First-principles data

## YAlSi2O7 (C2/m)
BLYP results
remark: doubtful
m_h* (harmonic average over directions): 2.484 m₀

## antifluorite Li2Te, at 0.5 GPa
TASK results
m_h* (harmonic average over directions): 0.567 m₀

## BaCaF2Cl2 (R-3m)
DFT (PBE) results
m_h* (harmonic average over directions): 4.445 m₀

## Cd4Pb2SeS5 (P3m1)
GLLB-SC results
m_h* (harmonic average over directions): 1.345 m₀

## WMoSSe3 (P3m1), (0001) biaxial strain, ε = -3%
GFN1-xTB (tight binding) results
remark: doubtful
m_h* (harmonic average over directions): 0.961 m₀

## HgZn2S3 (P3m1), (0001) biaxial strain, ε = +1%
DFT (PBEsol) results
m_h* (harmonic average over directions): 0.298 m₀
strain energy: 1.335 meV atom⁻¹
average of the two in-plane principal stresses (tension taken as positive): 1.135 GPa

## K2S2O4ClF (Pm), -2% strain applied along the [100] axis
DFT (PBEsol) results
remark: doubtful
m_h* (harmonic average over directions): 0.577 m₀

## Ge7Si3 (Imm2)
DFT (PBE) results
m_h* (harmonic average over directions): 0.101 m₀

## Ba2ZrPbO6 (P4/mmm)
AM05 results
remark: doubtful: the gap is so narrow that the bands may be inverted
m_h* (harmonic average over directions): 1.341 m₀

## MgV2O6 (C2/m), at 8 GPa
mBJ results
m_h* (harmonic average over directions): 2.149 m₀

## marcasite-type RuAs2 (Pnnm), +3% biaxial strain in the (001) plane
WC results
remark: doubtful
m_h* (harmonic average over directions): 1.099 m₀

## TiSi2GeO8 (P-1), on the lattice of SnSi2GeO8
LDA+U results
m_h* (harmonic average over directions): 1.470 m₀